First-principles data

- TiZr2Se6 (P-31m, no. 162), 2D form, layer number N = 1: r²SCAN electron affinity 5.29 eV
- LaRb2CsF6 (C2/m, no. 12), (010) facet, film thickness 7.0 Å: r2SCAN+SOC electron affinity 0.77 eV
- Lu2O2Se (P63/mmc, no. 194), (11-20) facet, film thickness 5.6 Å: r2SCAN+D3(BJ) electron affinity 2.75 eV
- tetragonal scheelite VBiO4, (101) facet, film thickness 4.7 Å: HSE06 electron affinity 2.97 eV